Calculated properties

Q: What does rev-vdW-DF2 give for a bilayer of H-MoSeTe (Se-Mo-Te from the bottom) sliding from AbA BcB to AbA CaC stacking (sites lettered from the bottom, anions in capitals) (remark: not checked against measurements)?
A: The lattice constant (fixed at the monolayer value) is 3.409 angstrom, the change in the potential step ΔV = V(vacuum above) − V(vacuum below) is 114.1 mV and the reversible 2D polarisation P_⊥ (half the absolute change in perpendicular dipole moment per unit area) is 0.505 pC/m.